bare α-quartz SiO2(0001) closed by siloxane bridges, etch step (*O)2SiF2 + HF(g) + HF(g) → (*O)SiF3 + *OH + HF(g) (HF breaking the Si-O back bond, with a second HF as the proton's relay; once the site has reacted with 2 HF), in-plane cell area of 1.44 nm² / RPBE//r2SCAN+rVV10 (remark: not checked against measurements) / co-adsorption energy of the two reactant molecules (negative if bound) -0.21 eV / net energy change from isolated reactants to isolated products -0.10 eV / energy of the separated products relative to the separated reactants for the best site found -0.39 eV / energy of the adsorbed products relative to the separated reactants -0.19 eV